Formula & System & Method & Remark & Length of the shortest adsorbate-to-surface H-Co bond [angstrom] & Largest change in Si–H bond distance upon adsorption [angstrom] & Largest change in Si–N bond distance upon adsorption [angstrom] & Largest change in C–H bond distance upon adsorption [angstrom] \\
\hline
SiH(NMe2)3 adsorbed on bare Co(0001) & coverage 1.19 per nm², intact & r²SCAN+rVV10 & at best metastable, as a reacted form is lower in r2SCAN+rVV10 & 1.68 & 0.113 & -0.020 & 0.014 \\